Calculations on Ni2B2O [I4/mmm] with DFT-PBE yield a net spin moment of 0.00 μ_B/atom.

Calculations on magnesium indium selenide (MgIn2Se4) [R3m] with HSE06+D3 yield a net spin moment of 0.00 μ_B/atom.

With DFT-r2SCAN, we obtain for Ti3Nb2Si3 [P6_3/mcm] a net spin moment of 0.00 μ_B/atom.

With DFT-r2SCAN, we obtain for Sr2TaSbO6 [R3] a net spin moment of 0.00 μ_B/atom.

With DFT-r2SCAN, we obtain for Ti3Hg4C2 [R-3m] a net spin moment of 0.00 μ_B/atom.

Calculations on ThUAl6 [Fm-3m] with DFT-PBE yield a net spin moment of 0.34 μ_B/atom.

With r2SCAN+rVV10, we obtain for TaSiAs [P4/nmm] a net spin moment of 0.00 μ_B/atom.

Calculations on LaTh3N5 [R3m] with DFT-r2SCAN yield a net spin moment of 0.00 μ_B/atom.